First-principles data

At the HSE06 hybrid DFT level, C<sub>10</sub>H<sub>12</sub>ClCuNO<sub>4</sub> (P-1) shows a maximum magnitude of the atomic-sphere moment μ(Cu) of 0.75 μB. According to r2SCAN+rVV10, FrPt<sub>2</sub>S<sub>3</sub> (R-3m) has an effective mass of electrons of 0.55 m₀. At the r2SCAN meta-GGA level, Ce<sub>2</sub>UTaN<sub>4</sub> (P2/m) shows a magnetic moment on the uranium atom of 0.95 μB. At the r2SCAN+U shifted to the HSE06 gap level, MgV<sub>2</sub>O<sub>2</sub>F<sub>6</sub> (P1) shows a static index of refraction (electronic only) of 1.63, an ε<sub>∞</sub> of 2.67, a refractive index n (λ = 589 nm) of 1.68, a birefringence Δn at long wavelengths of 0.299, an optical birefringence at 589 nm of 0.357 and an Abbe coefficient of 18. According to r2SCAN meta-GGA, Sc2MoPt9 (P4/mmm) has a net magnetization of 0.00 μ_B/atom. At the r2SCAN meta-GGA level, Rb<sub>4</sub>CePa<sub>3</sub>O<sub>12</sub> (Im-3m) shows a ⟨V<sub>Bader</sub>⟩(Rb) of 22.9 Å3, a ⟨V<sub>Bader</sub>⟩(Ce) of 15.8 Å3, a ⟨V<sub>Bader</sub>⟩(Pa) of 15.5 Å3 and a ⟨V<sub>Bader</sub>⟩(O) of 15.3 Å3. At the r2SCAN + spin-orbit coupling level, MnFeBr<sub>6</sub> (C2/c) shows a magnetocrystalline anisotropy K of 0.56 MJ/m³ and a magnetic anisotropy ΔE of 0.39 meV per magnetic atom. According to r2SCAN meta-GGA, Ca<sub>3</sub>Ir<sub>4</sub>Ge<sub>13</sub> (Pm-3n) has a mean atoms-in-molecules (AIM) charge on Ca of 1.40 e, a mean atoms-in-molecules (AIM) charge on Ir of -1.17 e and a mean atoms-in-molecules (AIM) charge on Ge of 0.04 e.